[HISS] interstitial H near the SiO2/Si0.75Ge0.25(001) interface, with the Si0.75Ge0.25 strained to Si, 6.8 Å from interface 2 on the Si0.75Ge0.25 side, q = +1: bonded to 1 Ge and 1 Si, q = -1: bonded to 1 Si (remark: one site in one model; shallow levels aren't counted; its depth differs with its charge): lowest-energy charge state with the Fermi level at the Si0.75Ge0.25 valence band edge = 1 e, stable charge state for the Fermi level at the Si0.75Ge0.25 conduction band minimum = -1 e